Simulation summary

At the DFT (r2SCAN) level, tetragonal Sr2Cu4AgAs3 in P-4m2 shows a mean imaginary part of the interband dielectric function from 800 to 2500 nm of 14.

At the DFT (r2SCAN) level, tetragonal La2PtZn4Ge3 in P-4m2 shows a D(EF) with spin-orbit interaction of 0.34 per eV per atom.